DFT results

Crystal; Space group; Functional; Remark; Energy of mixing from Pt4GeSi3 and Pd4GeSi3 in the Pm structure [meV/atom]
PdPt3GeSi3; Pm; LDA; doubtful: it includes the strain energy of another functional's geometry; -14.98